Relaxed structures from a DFT study of Zn on Hf's site near the interface of amorphous HfO2 on amorphous InGaZn4O7

They can include metastable forms and reference structures, such as a clean host or a free molecule. Learned potentials proposed many of the starting structures, and made any amorphous part.

A periodic cell (Ga11Hf39In11O157Zn45, charge -2), relaxed in HSE06:
263
Lattice="11 0 0 0 11 0 0 0 26.5684" pbc="T T T"
O 10.8 7.082 0.554
In 1.474 2.522 0.828
Zn 2.579 8.394 0.767
O 9.655 9.511 0.889
O 6.64 8.931 0.993
O 2.529 6.478 1.111
Zn 7.258 7.087 1.107
Zn 0.068 10.828 1.056
O 6.068 5.537 1.291
Zn 5.827 1.736 1.409
O 1.022 4.401 1.439
O 1.809 10.025 1.379
In 7.89 10.486 1.543
O 5.076 10.91 1.504
Zn 4.343 6.217 1.87
O 10.844 1.573 2.03
Zn 3.256 0.03 2.171
O 7.799 1.417 2.237
Zn 10.112 7.934 2.186
O 2.604 1.891 2.467
O 5.378 3.161 2.621
Zn 5.445 9.152 2.621
O 8.812 4.098 2.673
Zn 6.825 4.387 2.706
Zn 1.61 5.674 2.744
Ga 9.272 2.349 2.756
O 8.381 7.217 2.777
O 4.528 7.616 3.159
O 0.091 6.563 3.596
O 7.06 9.972 3.598
Zn 0.999 1.764 3.689
O 3.307 5.299 3.699
In 3.733 3.163 3.808
O 10.241 9.181 3.926
O 4.003 10.543 4.002
In 9.059 5.669 4.085
Zn 5.807 0.234 4.42
Zn 8.207 8.626 4.364
O 9.967 1.9 4.492
O 7.089 4.893 4.63
O 2.223 8.28 4.594
Ga 3.656 6.931 4.689
Ga 0.414 7.964 4.75
Zn 10.181 10.95 4.765
O 1.972 2.939 5.011
O 1.28 0.215 5.07
O 5.121 2.03 5.058
Ga 2.739 9.975 5.151
Zn 6.414 3.365 5.503
O 8.307 7.186 5.659
O 10.113 4.962 5.796
Zn 1.119 4.588 5.87
O 4.982 7.271 5.955
Zn 9.598 3.063 6.117
Zn 6.568 6.141 6.115
O 9.006 10.489 6.211
O 2.383 6.036 6.307
O 6.061 10.819 6.421
Ga 1.398 1.56 6.456
O 0.124 7.944 6.561
Zn 4.757 1.318 6.805
O 7.801 2.437 6.768
Zn 5.354 8.975 6.798
O 5.394 4.467 6.92
O 3.294 9.525 6.883
Ga 7.723 0.522 6.972
O 0.377 2.988 7.04
In 9.515 6.597 7.294
O 2.945 1.204 7.413
Zn 10.341 9.622 7.388
Zn 3.775 5.335 7.499
Zn 2.028 7.65 7.552
O 0.443 0.281 7.66
O 7.665 5.558 7.995
In 6.634 3.672 8.442
O 6.385 8.376 8.404
Ga 2.592 10.524 8.416
O 5.309 2.035 8.545
Zn 0.655 3.927 8.749
O 10.686 5.612 8.74
O 9.459 8.431 8.738
O 7.734 0.294 8.78
O 2.628 4.166 8.929
O 3.539 6.908 8.877
O 1.516 9.056 8.869
Zn 3.363 2.372 9.201
Ga 0.282 0.97 9.363
Zn 4.643 8.402 9.498
Zn 5.755 0.522 9.635
In 6.752 6.492 9.615
O 4.176 10.284 9.572
O 10.672 2.603 9.811
In 7.767 9.369 9.784
O 2.068 0.814 9.853
O 5.385 4.92 10.049
In 10.988 8.968 10.298
O 10.171 10.902 10.343
Zn 8.281 1.379 10.442
O 7.399 3.151 10.426
In 3.334 5.522 10.46
Ga 10.276 5.959 10.467
O 8.436 6.149 10.894
O 6.061 7.994 10.884
O 4.104 2.116 11.05
O 0.517 7.146 11.104
O 6.935 10.988 11.101
Zn 5.595 3.371 11.372
O 8.963 8.887 11.482
In 3.335 10.997 11.511
Zn 8.443 4.298 11.653
O 10.434 4.572 11.699
Zn 10.773 2.63 11.754
O 1.609 9.811 11.934
O 2.311 4.62 12.076
O 3.716 6.917 12.088
Zn 2.064 7.962 12.193
Zn 9.456 10.639 12.221
O 9.095 1.604 12.309
Zn 2.758 2.687 12.379
Zn 8.318 7.419 12.562
Ga 5.172 7.957 12.59
O 4.716 9.747 12.573
O 1.038 1.838 12.94
Zn 6.378 10.793 12.942
Zn 0.557 5.464 13.07
O 5.164 4.033 13.182
O 6.56 7.046 13.436
O 3.739 0.936 13.453
O 8.188 4.105 13.569
Zn 3.488 5.119 13.625
Zn 1.06 10.853 13.688
O 6.549 1.631 13.783
O 1.397 7.122 13.796
Ga 8.28 2.277 13.887
O 9.552 6.658 13.903
O 10.209 9.972 13.871
Zn 6.503 5.101 14.004
O 7.195 9.611 14.277
O 2.96 3.198 14.376
Zn 10.746 8.12 14.364
O 10.927 4.262 14.609
Zn 4.071 10.263 14.598
Hf 4.812 2.249 14.674
O 4.523 8.214 14.721
O 2.19 9.704 14.888
Hf 1.13 2.683 14.95
O 9.318 1.535 15.204
Hf 9.282 5.234 15.363
O 3.126 5.752 15.439
Hf 2.584 7.701 15.447
Hf 8.761 10.356 15.381
Hf 6.531 7.87 15.532
O 0.994 0.843 15.55
O 7.293 5.915 15.625
O 4.769 0.709 16.019
O 5.114 3.761 16.063
O 8.48 8.375 16.126
O 8.155 3.75 16.234
O 0.654 7.939 16.177
O 7.523 0.484 16.533
O 10.27 10.002 16.615
O 1.816 3.32 16.747
Hf 1.323 10.285 16.862
O 5.426 6.617 17.006
O 5.882 9.144 16.991
Hf 3.407 4.597 17.127
O 9.829 6.039 17.122
O 2.913 8.794 17.189
Hf 8.698 2.079 17.301
Hf 6.625 4.762 17.421
Hf 10.106 8.057 17.489
Hf 5.85 0.12 17.664
O 1.957 0.733 18.026
O 10.226 3.501 17.964
O 2.972 6.234 18.249
Hf 4.502 7.962 18.17
O 10.184 1.042 18.288
O 7.286 2.987 18.425
Hf 0.923 2.337 18.472
O 4.926 4.334 18.52
O 0.354 9.406 18.646
O 7.729 5.893 18.78
O 8.754 8.714 18.93
O 4.756 9.905 18.946
O 7.571 0.461 18.984
O 2.44 3.783 19.067
O 5.04 1.507 19.151
Hf 9.641 5.111 19.173
O 0.278 6.872 19.313
Hf 9.38 10.669 19.602
O 5.653 7.462 19.797
Hf 1.878 5.645 20.004
Hf 4.213 3.216 20.084
Hf 7.687 7.645 20.268
O 0.773 1.903 20.449
Hf 7.286 2.083 20.448
O 8.765 3.691 20.428
O 0.19 4.469 20.372
Hf 1.084 8.739 20.373
Hf 4.364 10.989 20.536
O 2.773 7.538 20.556
O 2.418 10.276 20.591
O 9.084 1.216 20.885
O 9.074 6.416 20.953
O 5.884 3.477 21.112
O 10.908 10.331 21.057
O 3.376 1.654 21.227
O 3.435 4.901 21.214
O 6.19 0.509 21.341
O 8.367 9.544 21.273
Hf 10.263 2.84 21.485
Hf 4.679 7.408 21.636
Hf 1.619 0.682 21.872
O 4.713 9.466 21.87
O 0.043 8.037 22.11
O 6.724 8.003 22.127
O 1.268 5.924 22.354
O 5.734 5.894 22.458
O 7.59 2.491 22.691
Hf 10.047 6.137 22.714
Hf 6.586 10.046 22.663
Hf 9.882 9.85 22.81
O 10.849 1.166 22.895
O 1.552 3.206 22.87
Hf 6.399 4.103 23.079
O 10.195 4.09 23.059
O 1.678 9.716 23.103
Hf 2.765 4.649 23.152
O 3.547 7.289 23.292
O 8.169 5.461 23.532
O 4.479 3.485 23.63
Hf 1.606 7.683 23.557
O 8.984 8.022 23.627
O 8.259 10.813 23.562
O 2.318 1.017 23.824
O 5.655 0.623 24.147
Hf 7.04 7.088 24.083
Hf 0.479 2.428 24.494
O 6.178 8.951 24.458
Hf 7.658 1.449 24.62
O 10.957 6.711 24.577
O 10.63 9.767 24.734
Hf 4.041 1.831 24.831
Zn 9.066 4.052 24.818
O 2.441 5.734 24.893
O 9.484 2.062 25.008
O 7.127 3.474 25.025
O 5.71 5.873 25.04
Hf 1.755 10.438 25.046
Zn 4.09 6.922 25.236
O 1.841 8.44 25.428
O 2.341 2.935 25.544
O 10.917 4.112 25.625
Hf 9.833 8.136 25.651
O 3.621 10.94 25.739
O 8.101 7.194 25.899
O 0.749 0.93 26.052
Hf 5.449 9.991 26.084
O 7.166 0.297 26.272
Zn 5.839 4.347 26.281
O 5.001 2.565 26.398
Hf 0.996 5.649 26.357
O 4.356 8.32 26.514

A periodic cell (Ga22Hf79In22O314Zn89), relaxed in HSE06:
526
Lattice="11 11 0 -11 11 0 0 0 26.5684" pbc="T T T"
O -6.603 8.639 0.061
O 4.783 8.608 0.227
O -0.018 7.171 0.579
O 2.939 17.499 0.603
O -0.078 18.17 0.558
O 2.907 6.505 0.713
In 1.361 2.56 0.836
O 6.122 8.635 0.82
In 1.485 13.575 0.849
O -4.218 8.998 0.876
O -1.269 9.532 0.91
O 9.504 9.533 0.951
Zn 0.174 10.821 1.025
Zn -0.006 21.83 0.971
Zn -3.668 7.136 1.1
Zn -3.729 17.925 1.1
O -9.2 10.026 1.222
O -4.852 5.592 1.319
Zn 2.769 8.316 1.329
Zn -8.185 8.424 1.286
O 1.944 10.005 1.34
O -4.916 16.434 1.338
Zn -5.098 12.777 1.359
O 1.276 15.532 1.45
O 1.256 4.503 1.471
O -5.89 10.982 1.462
O 5.337 11.018 1.468
Zn 5.806 12.924 1.478
In -3.012 10.526 1.558
In 7.791 10.597 1.6
Zn 4.372 17.04 1.921
O -0.238 1.587 2.018
Zn 4.348 6.006 1.95
Zn 3.402 11.117 1.993
O -0.109 12.614 2.021
Zn -7.747 11.099 2.06
Zn -0.838 7.935 2.2
Zn -0.914 18.945 2.178
O -3.164 12.438 2.28
O 7.708 12.518 2.331
Zn -5.488 9.213 2.42
O 2.67 12.884 2.444
O -8.467 12.868 2.452
O -5.616 14.098 2.644
O -2.134 4.16 2.709
Zn -4.105 4.456 2.726
O 5.355 14.34 2.665
O -2.14 15.123 2.685
Zn -4.139 15.279 2.714
O -2.664 18.251 2.741
Ga -1.761 2.394 2.788
O -2.586 7.267 2.794
O -6.806 7.879 2.76
Zn 5.342 9.195 2.754
Ga -1.689 13.371 2.756
O 4.124 7.777 2.877
Zn 1.457 5.189 3.205
Zn 1.427 16.222 3.203
O 7.022 9.934 3.5
O 3.438 5.386 3.647
O -3.994 9.977 3.555
O 3.403 16.512 3.615
Zn 0.921 1.862 3.702
O 0.103 6.526 3.69
Zn 1.003 12.842 3.7
In -7.321 14.178 3.72
O 0.045 17.515 3.663
In 3.685 14.279 3.767
O -0.743 9.193 3.933
O 4.05 10.532 3.898
O -7.09 10.597 3.939
O -0.762 20.166 3.921
In -1.97 5.733 4.147
In -2.028 16.704 4.112
O 1.673 3.528 4.432
Zn -2.84 8.68 4.406
Zn 8.217 8.686 4.43
Zn -5.291 11.241 4.37
Zn 5.794 11.334 4.377
O 1.688 14.559 4.409
O -1.094 1.885 4.511
O -1.043 12.88 4.495
Ga 3.679 18.19 4.455
Ga 3.581 7.031 4.607
O 2.176 8.374 4.645
O -3.963 15.861 4.619
O 2.169 19.359 4.615
O -3.927 4.906 4.655
Zn 10.135 10.947 4.73
Zn -0.906 10.958 4.71
Ga 0.388 7.974 4.799
Ga 0.378 18.939 4.784
Ga 2.78 10.061 5.118
O -9.765 11.321 5.101
O 1.341 11.346 5.071
O -6.068 13.069 5.074
O 4.965 13.096 5.051
Ga -8.289 10.066 5.162
Zn -4.71 14.358 5.495
Zn 6.32 14.396 5.509
O -5.968 7.438 5.65
O -2.773 18.19 5.649
O -2.751 7.221 5.679
O 5.028 7.417 5.676
O -1.033 15.949 5.849
Zn 1.012 4.68 5.907
O -0.987 4.976 5.875
Zn 0.96 15.661 5.927
Zn -1.468 3.08 6.105
Zn -4.512 6.177 6.096
O -2.111 10.445 6.125
O 8.869 10.413 6.093
Zn -1.482 14.05 6.091
Zn -4.528 17.144 6.067
O 2.342 6.078 6.298
O 6.029 10.878 6.324
O -5.001 10.862 6.358
O 2.212 17.012 6.452
O 0.046 7.927 6.594
Ga 1.186 12.352 6.644
O 0.004 18.928 6.569
Ga 1.153 1.361 6.66
O -3.272 13.428 6.737
O 7.741 13.438 6.738
Zn -5.665 9.007 6.766
Zn 5.354 9.003 6.756
O 3.385 9.658 6.838
Zn -6.37 12.273 6.794
Zn 4.658 12.289 6.787
O 0.421 3 6.932
O -7.655 9.627 6.858
Ga -3.347 11.52 6.946
Ga 7.681 11.529 6.944
O 0.412 13.972 6.925
O -5.659 15.533 6.903
O 5.329 15.545 6.909
In -1.571 6.578 7.335
In -1.584 17.558 7.314
Zn -0.845 9.574 7.365
O -8.194 12.177 7.439
O 2.838 12.202 7.439
Zn -0.851 20.568 7.369
Zn 3.681 5.285 7.508
Zn 3.654 16.278 7.514
Zn 1.894 7.569 7.615
O 0.081 0.294 7.715
O 0.149 11.267 7.709
Zn 1.835 18.517 7.673
O -3.385 5.537 8.002
O -3.385 16.53 8.001
O -4.678 8.342 8.36
O 6.323 8.353 8.358
In -4.433 14.66 8.422
In 6.559 14.676 8.438
Ga -8.348 10.448 8.465
Ga 2.671 10.471 8.454
O -5.768 13.021 8.505
O 5.246 13.025 8.503
Zn 0.623 3.892 8.727
O -0.318 5.594 8.731
O 7.691 11.26 8.746
Zn 0.637 14.896 8.718
O -0.327 16.59 8.724
O -1.615 8.398 8.756
O 1.492 9.074 8.819
O -3.317 11.26 8.752
O -1.632 19.39 8.752
O 1.44 20.069 8.812
O 2.591 4.146 8.911
O 3.472 6.886 8.865
O 3.477 17.887 8.901
O 2.595 15.135 8.953
Zn -7.699 13.348 9.212
Zn 3.314 13.349 9.226
Ga 0.254 11.92 9.439
Ga 0.239 0.913 9.451
Zn -6.378 8.347 9.484
Zn 4.619 8.351 9.47
In -4.266 6.465 9.632
O -6.82 10.244 9.601
O 4.193 10.252 9.595
Zn -5.271 11.539 9.628
Zn 5.735 11.546 9.633
In -4.266 17.455 9.627
O -0.311 2.584 9.821
In -3.303 9.346 9.809
In 7.687 9.342 9.805
O -8.968 11.739 9.842
O 2.047 11.751 9.844
O -0.303 13.587 9.811
O -5.655 15.894 10.03
O 5.36 15.894 10.049
In -0.046 8.95 10.283
In -0.079 19.938 10.292
O -0.877 10.871 10.379
O 10.108 10.866 10.39
Zn -2.749 12.353 10.44
Zn 8.258 12.355 10.434
O -3.635 14.123 10.399
O 7.369 14.123 10.405
In 3.301 5.502 10.461
Ga -0.722 5.933 10.468
In 3.314 16.498 10.485
Ga -0.732 16.921 10.463
O -2.567 6.122 10.883
O -4.933 7.997 10.869
O 6.052 7.983 10.86
O -2.575 17.111 10.887
O -6.93 13.078 11.032
O 4.086 13.078 11.047
O 0.528 7.136 11.056
O -4.098 10.983 11.095
O 6.907 10.983 11.094
O 0.514 18.128 11.059
Zn -5.432 14.341 11.355
Zn 5.577 14.342 11.381
O -2.062 8.87 11.487
In -7.671 10.97 11.537
In 3.328 10.971 11.536
O -2.079 19.86 11.488
Zn -2.571 4.269 11.634
Zn -2.576 15.261 11.643
O -0.571 4.56 11.708
O -0.575 15.553 11.707
Zn -0.232 2.628 11.779
Zn -0.227 13.622 11.771
O -9.405 9.798 11.931
O 1.592 9.799 11.926
O 2.302 4.591 12.078
O 3.708 6.908 12.067
O 2.309 15.597 12.104
O 3.715 17.921 12.071
Zn 2.052 7.952 12.178
Zn -1.565 10.615 12.244
Zn 9.409 10.612 12.246
Zn 2.051 18.949 12.166
O -1.912 12.594 12.296
O 9.082 12.597 12.294
Zn -8.241 13.661 12.407
Zn 2.757 13.66 12.411
Zn -2.688 7.394 12.555
Ga -5.832 7.949 12.592
Ga 5.162 7.942 12.587
O -6.279 9.739 12.591
O 4.713 9.731 12.578
Zn -2.701 18.383 12.56
Zn 6.365 10.784 12.948
O 1.028 1.828 12.969
Zn -4.615 10.777 12.95
O 1.026 12.828 12.975
Zn 0.549 5.449 13.086
Zn 0.556 16.441 13.079
O -5.848 15.002 13.158
O 5.149 15.013 13.181
O -4.445 7.031 13.425
O 6.54 7.018 13.428
O -7.265 11.939 13.45
O 3.732 11.931 13.458
O -2.816 4.098 13.555
Zn 3.493 5.103 13.604
O -2.817 15.091 13.567
Zn -9.956 10.852 13.695
Zn 1.051 10.856 13.7
Zn 3.48 16.089 13.657
O 1.391 7.115 13.783
O -4.441 12.609 13.787
O 6.542 12.618 13.785
O 1.4 18.112 13.778
O -1.437 6.655 13.882
O -0.792 9.969 13.888
Ga -2.713 13.263 13.877
Ga 8.271 13.271 13.864
O -1.441 17.652 13.882
O -0.797 20.963 13.875
Zn -4.501 5.089 13.978
Zn -4.512 16.072 13.993
O -3.811 9.59 14.293
O 7.169 9.591 14.284
Zn -0.247 19.114 14.337
O 2.965 3.19 14.411
Zn -0.251 8.118 14.358
O 2.957 14.185 14.409
O -0.068 4.258 14.637
Zn -6.918 10.262 14.613
Zn 4.07 10.255 14.614
O -0.068 15.258 14.635
O -6.47 8.2 14.722
O 4.517 8.202 14.717
Hf -6.177 13.227 14.674
Hf 4.811 13.231 14.692
O -8.804 9.721 14.89
O 2.182 9.705 14.886
Hf 1.139 2.68 14.977
Hf 1.135 13.68 14.993
O -1.672 12.528 15.199
O 9.308 12.524 15.181
Hf -1.717 16.248 15.35
Hf -1.713 5.259 15.355
O 3.124 5.745 15.407
Hf 2.581 7.698 15.431
Hf -2.238 10.318 15.397
Hf 8.743 10.319 15.379
Hf 2.591 18.709 15.422
Hf 6.499 7.84 15.544
Hf -4.47 7.851 15.534
O 3.106 16.751 15.465
O -3.722 5.894 15.614
O -10.018 11.848 15.593
O 0.996 11.844 15.599
O -3.727 16.891 15.622
O -6.217 11.691 16.021
O 4.773 11.685 16.023
O -5.86 14.768 16.018
O -2.508 8.34 16.121
O 5.103 14.764 16.054
O -2.527 19.342 16.11
O -2.798 3.762 16.232
O 0.655 7.928 16.172
O -2.794 14.756 16.247
O 0.662 18.942 16.155
O -3.455 11.468 16.544
O -0.729 9.982 16.643
O 7.543 11.458 16.551
O -0.739 20.987 16.612
O 1.829 3.295 16.799
O 1.835 14.301 16.808
Hf -9.682 10.268 16.863
Hf 1.325 10.27 16.876
O -5.592 6.576 17.019
O 5.384 6.575 17.016
O -5.111 9.11 17.011
O 5.866 9.1 17.015
Hf 3.397 4.601 17.08
O -1.172 6.022 17.134
Hf 3.391 15.617 17.147
O -1.163 17.02 17.122
O -8.081 8.76 17.187
O 2.905 8.782 17.179
Hf -2.262 13.061 17.25
Hf 8.74 13.067 17.22
Hf -4.391 4.72 17.381
Hf -4.393 15.717 17.38
Hf -0.872 8.025 17.5
Hf -0.893 19.03 17.453
Hf -5.137 11.079 17.675
Hf 5.85 11.058 17.67
O -0.747 3.5 18.057
O -9.053 11.684 18.083
O 1.966 11.689 18.084
O -0.731 14.499 18.063
O 2.947 6.195 18.22
Hf -6.502 7.931 18.186
Hf 4.441 7.915 18.207
O -0.839 1.022 18.284
O -0.821 12.027 18.299
O 7.255 13.86 18.326
O 2.998 17.224 18.333
O -3.738 13.885 18.35
Hf 0.915 2.296 18.508
Hf 0.927 13.287 18.521
O -6.114 15.251 18.475
O 4.905 15.268 18.512
O 0.347 20.38 18.635
O 0.352 9.395 18.682
O -3.305 5.817 18.751
O -3.285 16.827 18.75
O -2.24 8.678 18.922
O -2.227 19.658 18.903
O -6.258 9.883 18.969
O 4.723 9.882 18.971
O -3.464 11.318 18.999
O 7.5 11.278 19.009
O 2.327 3.782 19.197
Hf -1.431 5.095 19.185
O -5.902 12.483 19.206
O 5.107 12.487 19.219
O 2.349 14.793 19.192
Hf -1.405 16.083 19.186
O 0.295 6.859 19.318
O 0.312 17.838 19.327
Hf -1.604 10.604 19.595
Hf 9.367 10.604 19.567
O -5.347 7.436 19.839
O 5.681 7.404 19.771
Hf 1.876 5.675 20.031
Hf -6.808 14.227 20.083
Hf 4.202 14.22 20.099
Hf 1.862 16.666 20.08
Hf -3.315 18.616 20.229
Hf -3.309 7.686 20.298
Hf -3.769 12.992 20.333
Hf 7.219 12.99 20.303
O -2.349 3.643 20.372
O 2.848 7.596 20.404
Hf 1.115 8.764 20.401
O -2.32 14.632 20.391
Hf 1.07 19.751 20.363
O 0.649 1.997 20.514
O 0.668 12.975 20.525
O -8.586 10.266 20.629
O 2.43 10.307 20.637
Hf -6.63 10.969 20.564
Hf 4.385 10.967 20.573
O 2.755 18.55 20.645
O -0.034 4.664 20.705
O -0.019 15.647 20.716
O 8.996 12.135 20.823
O -1.973 6.412 20.933
O -1.983 12.131 20.852
O -1.985 17.365 20.922
O -0.114 21.334 21.047
O 3.6 5.031 21.106
O -0.082 10.343 21.08
O -5.097 14.408 21.102
O 5.909 14.406 21.125
O -7.665 12.652 21.182
O 3.366 12.666 21.204
O 3.546 15.949 21.215
O -2.597 9.517 21.298
O 8.38 9.486 21.259
O -4.814 11.505 21.41
O 6.196 11.522 21.434
Hf -0.971 2.751 21.556
Hf 4.713 7.374 21.603
Hf -0.941 13.737 21.562
Hf -6.28 7.405 21.676
Hf -9.423 11.706 21.84
O -6.254 9.449 21.899
O 4.8 9.423 21.857
Hf 1.622 11.725 21.892
O 6.755 7.902 22.106
O 0.019 8.011 22.124
O -0.029 18.968 22.056
O 1.423 5.999 22.242
O -4.251 7.994 22.153
O 1.387 16.925 22.325
Hf -0.693 5.917 22.433
Hf -0.798 16.904 22.482
O -5.226 5.905 22.633
O 5.704 5.854 22.615
Hf 6.747 9.955 22.567
Hf -4.352 10.046 22.707
O -3.157 13.518 22.658
O 7.889 13.558 22.67
O -0.137 1.23 22.92
Hf -1.041 9.861 22.882
O 1.685 14.195 22.934
Hf -1.027 20.843 22.89
O 1.878 3.383 23.043
O -0.137 12.138 22.976
Hf -4.438 15.079 22.965
Hf 6.548 15.089 22.975
Hf 3.101 4.85 23.128
O 1.66 9.735 23.082
O -9.542 9.753 23.084
Hf 2.883 15.64 23.133
O -0.633 3.972 23.171
O 3.524 7.183 23.169
O -0.726 14.955 23.193
O 3.577 18.341 23.354
O -2.7 5.482 23.451
O 8.335 10.905 23.486
O -2.74 16.535 23.467
Hf 1.548 18.7 23.466
Hf 1.628 7.694 23.581
O -2.672 10.878 23.576
O -6.332 14.516 23.642
O 4.6 14.542 23.642
O -2.123 8.279 23.808
O -8.685 12.004 23.798
O 2.431 11.996 23.83
O -2.124 19.274 23.771
Hf -3.846 7.088 24.091
Hf 7.03 7.09 24.117
O -5.244 11.589 24.206
O 5.726 11.78 24.312
Hf 0.612 2.558 24.444
O 6.203 9.036 24.409
O -0.007 6.738 24.54
O -4.901 8.901 24.48
Hf 0.507 13.469 24.518
O -0.046 17.752 24.496
Hf -3.252 12.513 24.629
Hf 7.826 12.531 24.567
O 2.411 5.747 24.81
O -0.151 9.66 24.809
Hf -6.982 12.932 24.823
O 2.426 16.731 24.811
Zn -1.828 4.173 24.87
Hf 4.05 12.979 24.88
Zn -1.88 15.146 24.897
O -0.292 20.758 24.868
Hf 1.894 10.431 25.049
O -3.806 14.578 24.954
O 7.162 14.566 24.956
O -1.437 2.168 25.077
Hf -9.195 10.464 25.09
O -1.462 13.103 25.119
O -5.383 6.145 25.238
O 5.62 6.142 25.238
O 2.414 8.482 25.329
O 2.126 19.421 25.278
Hf -7.078 7.172 25.426
Zn 3.928 7.022 25.519
O 2.419 2.908 25.643
O 2.361 14.003 25.571
Hf -1.189 19.13 25.642
O 0.024 4.127 25.746
Hf -1.137 8.103 25.671
O -7.326 11.05 25.707
O -0.044 15.152 25.73
O 3.705 11.107 25.843
O -2.795 6.995 25.922
Hf 5.599 10.336 25.869
Hf -5.435 10.217 26.003
O -2.883 18.119 25.95
O 0.769 0.952 26.052
O 0.848 11.936 26.065
O 7.384 11.263 26.239
Zn -5.171 15.421 26.18
Zn 5.933 15.45 26.245
O -3.732 11.424 26.317
O -5.888 13.6 26.336
Hf 1.127 5.697 26.389
O 5.038 13.714 26.449
Hf 1.062 16.696 26.368
